Sn at the Σ9 (221)[1-10] symmetric tilt grain boundary in bcc Mo, most stable site, one solute atom per 0.89 nm²; r2SCAN meta-GGA; shortest Sn–Mo interatomic distance involving the solute 2.83 Å; Bader partial charge of the Sn impurity atom -0.05 e; Voronoi atomic volume of segregated Sn 19.8 Å3